When monoclinic Ga2Te5 (space group C2/m) is calculated with rVV10, the lowest optical phonon at the zone centre (negative if imaginary) is 40.82 cm⁻¹. We ran DFT (LDA) on Ba5Se3STe (space group Cm) (remark: doubtful: it includes the strain energy of another functional's geometry) and found that its energy of formation is -2.2 eV per atom. We ran DFT-PBEsol on CaGd2O4 (space group Fd-3m) and found that its largest spin moment on one atom is 6.852 μB. When M-type GdTaO4 (110) (space group C2/c) (t_film = 4.8 Å) is calculated with DFT-HSE06, the net moment is 1.2 μB per atom. When tetragonal Ge3Si2C (100) (space group I-4m2) (slab thickness 7.4 Å, H-passivated) is calculated with vdW-DF3-opt2, the calculated band gap is 0.4 eV. We ran DFT-PBEsol on the (110) surface of RuNiCuAl2 (space group I4mm) (8.4 Å film) and found that its density of states within about 0.2 eV of the Fermi level is 0.578 states/eV per atom. When substitutional Ge on the Ni site (next to 8 Fe and 4 Mn) in tetragonal Mn3Fe6PdNi2 (space group P4mm) (1 of 8 replaced) is calculated with DFT-r2SCAN, the substitution energy is -0.5 eV. When substitutional N on the S site in tetragonal Pb2SSe (space group P4mm) (1 of 8 replaced) is calculated with PET-MAD-S 1.6 (machine-learned potential), the substitution energy is 3.0 eV.